{"compound": "amorphous InGaZnO4", "system": "O atom (bonded to 1 In, 2 Ga and 1 Zn; 3.08 Å from the defect) at an O vacancy holding one H (charge +1; as H on metal; the missing O was bonded to 2 Ga and 1 Zn; nearest metals Ga at 1.8 Å, Zn at 1.8 Å, Ga at 2.9 Å, Zn at 3.8 Å and Ga at 3.9 Å)", "method": "r2SCAN", "remark": "not checked against measurements; a learned potential made the glass; without the cell's charged background, about 0.2 eV higher per unit of positive charge; with the core hole its sign may differ", "initial-state O 1s binding-energy shift (relative to its element's mean in the defect-free film) [eV]": 0.65, "initial-state O 1s binding-energy shift (relative to the same atom without the defect) [eV]": 0.12}
{"compound": "dissociation of adsorbed CH₃NHCCH₂ into adsorbed CH₂CNHCH₂ and H on the Co/Si-terminated CoSi(100) surface", "method": "r²SCAN+rVV10//rev-vdW-DF2", "remark": "not checked against measurements; the slab's lower magnetic state isn't used", "reaction energy (each species adsorbed separately) [eV]": 0.33}
{"compound": "gas-phase dissociative ionization e⁻ + Cu(acac)(NH3) → Cu(NH3) + acac⁺ (rearranged) + 2 e⁻", "system": "acac: acetylacetonato", "method": "B2GP-PLYP-D3(BJ)//ωB97X-D3(BJ)", "remark": "not checked against measurements", "thermochemical threshold energy at 0 K [eV]": 12.55}
{"compound": "beta-silicon nitride", "space_group": "P6₃/m", "system": "interstitial iron (Feᵢ) diffusion, path: the lowest for long-range travel along one line, charge +1", "method": "r2SCAN", "remark": "the supercell may bias an open shell's anisotropy; not checked against measurements", "slope of the migration barrier with tensile biaxial strain in the (001) plane [meV/%]": -46, "slope of the migration barrier with tensile strain under uniaxial stress along [100] (minimum over orientations) [meV/%]": -42, "slope of the migration barrier with tensile strain under uniaxial stress along [100] (maximum over orientations) [meV/%]": 12}
{"compound": "anatase cell of 16 TiO₂ units with 1 Be and 2 Ta occupying Ti positions", "system": "relaxed to zero stress, lowest-energy configuration sampled, SG P1, axes as in ideal anatase, a ≤ b", "method": "r²SCAN+rVV10", "remark": "not checked against measurements", "lattice constant a [Å]": 3.797, "lattice constant b [Å]": 3.797, "lattice constant c [Å]": 9.518, "volume per formula unit [Å³]": 34.31, "largest deviation of a cell angle from 90° [degrees]": 0.2}
{"compound": "Co/Co(101̄0), single adatom", "method": "transition-state theory on RPBE", "remark": "the same calculation in r2SCAN+rVV10 missed its lab check on barriers", "rate per path of hopping in the easiest direction (25 °C) [s⁻¹]": 9.1e+09, "rate per path of hopping in the easiest direction (100 °C) [s⁻¹]": 3.1e+10, "rate per path of hopping in the easiest direction (250 °C) [s⁻¹]": 1.3e+11}
{"compound": "the reaction WO2Br2* → WO2Br* + Br* on W(110)", "method": "optB88-vdW//rev-vdW-DF2", "remark": "the same calculation in rev-vdW-DF2 missed its lab check", "energy of the transition state relative to the gas-phase reactant [eV]": -4.38}
{"compound": "an isolated pair of neutral Zr and Cd atoms", "system": "lowest electronic state found, head-on collision, by centre-of-mass energy", "method": "scalar-relativistic LDA", "remark": "not checked against measurements", "distance of closest approach (at 1000 eV) [Å]": 0.690, "distance of closest approach (at 3000 eV) [Å]": 0.4869}
{"compound": "wurtzite cadmium selenide", "space_group": "P6₃mc", "system": "substitutional zirconium on the cadmium site (Zr_{Cd})", "method": "r²SCAN+rVV10", "remark": "the spin is unsure", "unpaired electrons (charge +2)": 0.0, "unpaired electrons (charge +1)": 1}
{"compound": "bare NiAl (110) substrate", "system": "C atom (in C3NiO3; bonded to O and Ni) of reacted Ni(CO)4 (split into C3NiO3 (on Al and Ni) and CO (on Ni)), adsorbate coverage of 1.08 per nm²", "method": "r²SCAN+rVV10", "remark": "other products may be lower", "bond length C-O [Å]": 1.14, "bond length C-Ni [Å]": 1.77, "height above the adsorbate-free surface's top heavy atom [Å]": 3.4}
{"compound": "Ir grown by thermal ALD on Ir(111) from alternating pulses of (EtCp)Ir(CO)2 and N₂O", "system": "doses: 10 Pa for 2 s then 100 Pa for 10 s, with 5 s purges", "method": "a mean-field microkinetic model on r²SCAN+rVV10//rev-vdW-DF2 (worse than guessing on published processes)", "remark": "this model missed its lab check; the precursor already loosens a ligand as it lands; the model has no sink for the precursor's carbon, so any that stays limits growth; self-limited growth; may be a numerical spike; growth that counts as self-limited may still rise with the dose", "net Ir growth per cycle (400 °C) [atoms/nm²]": 17}
{"compound": "SiBr₃I surface species on tetragonal MoSi₂(110) with Mo and Si in the outermost layer", "method": "detailed balance with unit sticking on rev-vdW-DF2", "remark": "this method missed its lab check on binding energies", "log10 of the desorption rate constant in s⁻¹ (200 °C)": -11.6, "log10 of the desorption rate constant in s⁻¹ (300 °C)": -6.7, "log10 of the desorption rate constant in s⁻¹ (400 °C)": -3.3}